Calculated properties

1L-GeSe in the SnS-type phase, at +4% strain along the zigzag axis with the other axis held, in a form with the cell's two metals shifted opposite ways, on the polar form's lattice by r²SCAN+rVV10 (remark: not checked against measurements) => total energy with respect to the polar structure 197.99 meV per 4-atom cell
1L-GeS in the SnS-type phase, at +2% strain along the zigzag axis with the other axis held, in a form with the cell's two metals shifted opposite ways, on the polar form's lattice by PBEsol (remark: not checked against measurements) => total energy with respect to the polar structure 88.27 meV per 4-atom cell
1L-SnSe in the SnS-type phase, in a form with no polar shift, on the polar form's lattice by r²SCAN+rVV10 (remark: not checked against measurements) => total energy with respect to the polar structure 77.41 meV per 4-atom cell
single layer of SnS-type SnS, nonpolar phase at the polar phase's lattice constants, under -2% biaxial strain by LDA (remark: not checked against measurements; it has no polar well) => total energy with respect to the polar structure 0.00 meV per 4-atom cell